Q: What does r2SCAN on r2SCAN+rVV10 geometries give for a surface Ti atom (bonded to 5 N, and to C of the adsorbate; 0.1 Å below the adsorbate-free surface's top heavy atom; one of 2 alike) beside intact adsorbed benzaldehyde on bare TiN(100) surface (at a coverage of 0.86/nm²)?
A: The ground-state QTAIM charge of Ti is 1.85 e, the final-state Bader charge of Ti, including the core-hole charge is 1.47 e and the range of initial-state Ti 2p3/2 core-level shifts among like atoms (max − min) is 0.06 eV.

Task: estimate the r2SCAN meta-GGA result for an oxygen–titanium divacancy (VO–VTi) in anatase O2Ti (I41/amd) (charge -2, atom: Ti with 5 O at 1.78 to 1.95 Å, 2.2 Å from the defect) (remark: HSE06 may give another structure).
Answer: Ti Bader charge q (ground state) 2.26 e and Ti Bader charge variation ΔQ with respect to the perfect lattice -0.07 e

Q: What does r2SCAN on r2SCAN+rVV10 geometries give for a surface Ti atom (bonded to 10 Si; 2.2 Å below the surface's top heavy atom; one of 4 alike) of bare C54-TiSi2(001) (remark: the thin slab distorts; the surface is metastable, as it has a lower form)?
A: The ground-state QTAIM charge of Ti is 1.21 e and the final-state Bader charge of Ti, including the core-hole charge is 0.81 e.